A Ga atom (bonded to 4 O; 3.63 Å from the defect) at an O vacancy holding one H (charge -1; as H on metal; the missing O was bonded to 2 In, 1 Ga and 1 Zn; nearest metals Ga at 1.6 Å, In at 2.1 Å, In at 2.2 Å, Zn at 2.9 Å and Zn at 3.0 Å) in amorphous In-Ga-Zn oxide (In:Ga:Zn = 3:2:1) was studied in r2SCAN (remark: not checked against measurements; a learned potential made the glass; it may ionize in a larger cell; metals trap two of the electrons, and in HSE06 such forms are almost never as stable as charge +1; without the cell's charged background, about 0.2 eV higher per unit of positive charge; with the core hole its sign may differ), where its initial-state chemical shift of the Ga 1s binding energy from its mean in the defect-free film equals -0.55 eV and its change in the atom's initial-state Ga 1s binding energy on introducing the defect equals -0.02 eV.

Within DD-RSH-CAM, Ce on Al's site in YAG (Y3Al5O12) in Ia-3d (on the 16a site with 6 O neighbours at a mean 1.92 Å) (remark: not checked against measurements) is found to have an emission FWHM at 300 K for hole capture in charge state 0 of 0.81 eV.

Al on Zr's site next to Ga on Hf's site in HfZrO4 in Pc (polar orthorhombic phase, Hf and Zr in alternate (001) planes, charge -1, spin 1/2, about C1 symmetry, nucleus: Al with 6 O at 1.92 to 2.00 Å, part of the defect, 1.95 Å from the atom with the most spin) was studied in HSE06 (remark: this charge is never the stable one), where its ²⁷Al quadrupolar coupling constant equals 2.85 MHz, its quadrupolar asymmetry parameter ηQ equals 0.65, its site spin magnetisation (Voronoi-cell integration) equals -0.007 electrons, its site-projected net spin of s character (PAW sphere) equals -0.003 electrons, its PAW-sphere p spin population of the atom equals -0.004 electrons and its Nd↑ − Nd↓ in the atom's PAW sphere equals -0.001 electrons.

Within rev-vdW-DF2, a 5-layer stack of InSe in AbbA CaaC BccB CaaC AbbA stacking (sites labeled bottom to top, uppercase for anions and lowercase for cations) (remark: not checked against measurements) is found to have a lattice parameter fixed to that of the isolated monolayer of 4.035 angstrom, an electrostatic potential of the top vacuum region relative to the bottom one of 0.0 mV and an out-of-plane dipole moment per unit area P_2D (positive upward) of 0.000 pC/m.

Pd₂In in Pnma was studied in r²SCAN + spin-orbit coupling + Boltzmann transport (remark: the same calculation in r2SCAN missed its lab check), where its ρph along the a axis at 673 K equals 55.4 micro-ohm cm, its phonon-limited electrical resistivity along b at 673 K equals 23.6 micro-ohm cm, its ρph along the c axis at 673 K equals 17.2 micro-ohm cm and its direction-averaged phonon-limited resistivity at 673 K equals 25.3 micro-ohm cm.

A C atom (in C2H6Al; bonded to 3 H and Al; C-Al 1.99 Å) of the adsorbed product of the step O-H* + AlMe3 → O-AlMe2* + CH4 on surface-hydroxylated bixbyite-structured Y₂O₃(111) bearing 3.1 bridge-bonded OH per nm² (0.52 nm⁻² coverage) was studied in r²SCAN+rVV10 (remark: the product may have lower forms), where its interatomic distance between bonded C and H atoms equals 1.10 angstrom and its height above the topmost non-hydrogen atom of the adsorbate-free surface equals 2.5 angstrom.

a single Al adatom on Ru(0001) under 3% of biaxial tension was studied in r²SCAN+rVV10, where its shortest interatomic distance to Ru at the equilibrium adsorption site (lowest in energy) equals 2.46 angstrom, its adatom height at the lowest-energy site, relative to the outermost atom of the clean surface equals 1.76 angstrom, its net atomic charge from Bader analysis at the most stable site equals 1.16 e, its magnitude of the adatom's Hirshfeld magnetic moment (spin only) at the lowest-energy site equals 0.00 Bohr magnetons and its hcp versus fcc hollow energy difference, hcp minus fcc equals -0.208 eV.

Within r²SCAN on PBEsol geometries, anti-site disordering in Pt₂Al₃ in P3̄m1 (long-range atomic order 0.00, ordered limit 1, random limit 0) (remark: the lattice partly rebuilt itself on relaxing; a cell changed shape, which a film might not allow; not fully relaxed) is found to have an approximate relative contribution of aluminum to the PDOS at EF of 22 % and an approximate relative contribution of platinum to the PDOS at EF of 78 %.